Simulation summary

| crystal | space group | case | functional | remark | calculated electronic band gap [eV] | experiment |
|---|---|---|---|---|---|---|
| CoAg₆Al | P4/mmm | (001) biaxial strain, ε = +2.25% | WC | - | 0.00 | - |
| Sr4Ni3Sb | Pmm2 | - | MS1 | - | 0.00 | - |
| ordered In₀.₈Al₀.₂P₀.₂As₀.₈ | Imm2 | - | PBE0 | - | 1.42 | - |
| NaF₅ | I4₁/amd | - | SG4 | - | 1.13 | - |
| Sn₂TiS₆ | P3̄1m | - | HSE | - | 0.98 | - |
| La₂FeAlO₆ | C2/m | under biaxial strain of +3% in the (001) plane, other dimensions fixed | r²SCAN | doubtful: two programs disagree under PBEsol | 1.58 | - |
| ordered GaAs₀.₈₇₅Sb₀.₁₂₅ | I4̄2m | - | PBEsol+D3 | - | 0.29 | - |
| cooperite (platinum(II) sulfide) | - | (001) biaxial strain, ε = -1.5% | GFN1-xTB (tight binding) | doubtful: it relaxed to a cell whose proportions differ from the given one's by over 8% | 0.00 | unstrained PtS (tetragonal, B17, P42/mmc): optical gap = 0.8 eV (polycrystal) |
| Sr₂OsBiO₆ | R3̄ | in the Ba₂OsBiO₆ lattice | evGW0@r2SCAN | - | 1.70 | - |
| AgAu₅In₄Sb₄ | P1̄ | (100) biaxial strain, ε = +1.5% | r²SCAN | - | 0.00 | - |
| Ba2Bi2O5 | P21/c | - | HSE | - | 2.94 | - |
| Au₂CuIn₄ | C2/m | 1 GPa | r²SCAN | - | 0.00 | - |